r2SCAN gives a neutral Mg vacancy in MgPt2Ga [I4/mmm] (simulation box of 32 atoms) a density of states within about 0.4 eV of the Fermi energy of 0.213 states/eV per atom. HISS gives a neutral Ca vacancy in Ca2ZnGa7 [P-4m2] (simulation box of 30 atoms) a density of states within about 0.4 eV of the Fermi energy of 0.214 states/eV per atom. HSE06 gives C incorporated on the N sublattice (site 6 of 7) in HfZr5TiN7 [Cm] (on 1 of 21 sublattice sites) a density of states within about 0.4 eV of the Fermi energy of 0.277 states/eV per atom. HSE06 predicts that Sc3GaO [P6_3/mmc] has a density of states within about 0.4 eV of the Fermi energy of 0.664 states/eV per atom. r2SCAN gives a neutral Ag antisite on the Ca site in Ca2AgGa6Sn [P-4m2] (simulation box of 30 atoms) a density of states within about 0.4 eV of the Fermi energy of 0.235 states/eV per atom. r2SCAN gives a neutral Ir vacancy (next to 8 Ir and 4 Ni) in RuIr6Ni [P4/mmm] (simulation box of 32 atoms) a density of states within about 0.4 eV of the Fermi energy of 1.094 states/eV per atom. optB88-vdW gives Tl2TcFCl5 [I4mm] (remark: doubtful: the average over energy may be far from the value at the Fermi level itself, and can even change the other way) a density of states within about 0.4 eV of the Fermi energy of 0.846 states/eV per atom. optB86b-vdW gives Ag incorporated on the Rh sublattice (site 1 of 5) in FeIr3Rh12 [P4/mmm] (x_Ag = 8.33%) a density of states within about 0.4 eV of the Fermi energy of 1.262 states/eV per atom, a spin polarization near the Fermi level of -2.02 %, a total spin magnetic moment of the cell of 3.76 μB and a maximum site-projected spin moment of 3.019 μB.